{"formula": "MoO2I2", "sg": "No. 9", "case": "at the lattice parameters of MoO2Br2", "xc": "rVV10", "lowest ω_opt(Γ) (< 0 if imaginary) [cm⁻¹]": 49.37}
{"formula": "Hf2SnN", "sg": "No. 166", "xc": "PET-MAD-S 1.6 (machine-learned potential)", "lowest ω_opt(Γ) (< 0 if imaginary) [cm⁻¹]": 69.19}
{"formula": "strontium aluminosilicate", "sg": "No. 147", "xc": "r²SCAN", "lowest ω_opt(Γ) (< 0 if imaginary) [cm⁻¹]": 108.5}
{"formula": "ZrIrCoAl", "sg": "No. 216", "xc": "PBEsol", "lowest ω_opt(Γ) (< 0 if imaginary) [cm⁻¹]": 165.4}
{"formula": "SrHfF6", "sg": "No. 225", "case": "at the lattice parameters of CaHfF6", "xc": "r²SCAN", "lowest ω_opt(Γ) (< 0 if imaginary) [cm⁻¹]": -108.8, "⟨ε_∞⟩": 1.889, "directionally averaged long-wavelength refractive index": 1.375, "Δn (n_e − n_o)": 0.000}
{"formula": "TiRh2", "sg": "No. 65", "xc": "PET-OMAD-S (machine-learned potential)", "lowest ω_opt(Γ) (< 0 if imaginary) [cm⁻¹]": 107.0}
{"formula": "MoCo2", "sg": "Cmcm", "case": "at 5 GPa", "xc": "r²SCAN", "lowest ω_opt(Γ) (< 0 if imaginary) [cm⁻¹]": 126.8}
{"formula": "Ta6CN2", "sg": "No. 162", "xc": "PBEsol", "lowest ω_opt(Γ) (< 0 if imaginary) [cm⁻¹]": 122.8, "phonon contribution to the basal-plane electrical resistivity at room temperature [uOhm cm]": 31.06, "phonon contribution to the c-axis resistivity at room temperature [uOhm cm]": 18.44, "EPC constant λ": 0.339, "electronic MFP λ_e (T = 300 K) [nm]": 7.009}
{"formula": "LaNiBi", "sg": "No. 216", "case": "shear strain of +3.6% between the [001] and [110] directions", "xc": "HSE06", "lowest ω_opt(Γ) (< 0 if imaginary) [cm⁻¹]": 104.7}
{"formula": "Ca5B3O9F", "sg": "No. 8", "case": "+1.5% uniaxial deformation along [010]", "xc": "PBEsol", "lowest ω_opt(Γ) (< 0 if imaginary) [cm⁻¹]": 41.71, "⟨ε_∞⟩": 2.982, "directionally averaged long-wavelength refractive index": 1.727}
{"formula": "TaNb2Mo5", "sg": "No. 139", "xc": "PET-OMAD-S (machine-learned potential)", "lowest ω_opt(Γ) (< 0 if imaginary) [cm⁻¹]": 122.8}
{"formula": "Rh5Sn", "sg": "No. 65", "xc": "HSE06", "lowest ω_opt(Γ) (< 0 if imaginary) [cm⁻¹]": 124.6}